{"formula": "Rh/Co2/Re1/Zn1", "xc": "Quantum ESPRESSO (ultrasoft)", "work function [eV]": 4.85, "cap's work of separation [J/m²]": 5.95}
{"formula": "ZrCs2O3", "sg": "Cmc21", "xc": "DFT-r2SCAN", "calculated band gap [eV]": 3.63}
{"formula": "Cu5TlSe3", "sg": "P4/mmm", "xc": "DFT-r2SCAN", "formation energy [eV per atom]": -0.15}
{"formula": "BN: monolayer hexagonal BN with 3 C added and 1 N removed, structure 1a25be", "xc": "Our DFT code (PBEsol)", "energy from the start [eV]": -0.33}
{"formula": "Pb2CdNp", "sg": "P4/mmm", "xc": "DFT-r2SCAN", "net magnetic moment [μB per atom]": 0.00}
{"formula": "cubic Laves phase Pt2La", "xc": "DFT-PBEsol", "density [g/cm³]": 15.11, "states at Fermi level [per eV per atom]": 0.32}
{"formula": "InAs: the InAs(110) surface with 1 O and 1 Si added, structure d26f99", "xc": "DFT-r2SCAN", "energy from the start [eV]": -0.69}
{"formula": "wurtzite CuH", "xc": "DFT-HSE06", "calculated band gap [eV]": 1.49}
{"formula": "B4AsP3", "sg": "P3m1", "xc": "DFT-r2SCAN", "shear modulus [GPa]": 164, "Young's modulus [GPa]": 367}
{"formula": "Ag3Sb", "sg": "Pmmn", "xc": "DFT-r2SCAN", "density [g/cm³]": 9.48, "energy above competing phases [meV/atom]": 46, "cohesive energy [eV/atom]": 2.74, "states at Fermi level [per eV per atom]": 0.20, "lab value": "Ag3Sb (dyscrasite): density 9.74 g/cm³ (natural mineral)"}
{"formula": "CuBr, doped with 10^16.5 cm⁻³ Na, grown at 340 °C with anion share 0.75", "xc": "VASP (PBEsol with hybrid band edges)", "log10 of the holes per cm³": 16.03, "acceptor level [eV]": 0.238, "log10 of the compensating charge per cm³": 19.99, "log10 of the solubility per cm³": 18.89, "supersaturation [eV]": -0.291}
{"formula": "Si: the Si(001) surface with 1 B, 1 P, 1 Si and 1 H added, structure ab4b00", "xc": "DFT-r2SCAN", "energy from the start [eV]": -2.92}